crystal; system; method; remark; result
ZrF4(100) in the β phase; ligand transfer F* + CH3COOH → CH3COO* + HF, which hands CH3COO to a top Zr atom (originally bonded to 6 F), simulation cell with a 1.54 nm² cross-section parallel to the surface; r²SCAN+rVV10; "this method missed its lab check on barriers; a lower path may exist; the product has a lower form"; overall activation energy with desorption included, taken as the largest climb from any state to a later one 1.94 eV
α-cristobalite SiO2(101) surface with 4.9 single silanol groups per nm²; "band of the O-H stretch of OH bonded to Hf (the higher in wavenumber of 2 such; one mode per cell) at the reacting site before the step O-HfCl(OH)2* + H2O → O-Hf(OH)3* + HCl (earlier: HfCl4 binds at O-H and loses Cl as HCl, then H2O replaces the grafted group's Cl with OH, releasing HCl (twice)), cell covering 1.6 square nanometres"; DFT (PBEsol); such values missed their lab check in r2SCAN+rVV10; harmonic vibrational frequency 3754 cm-1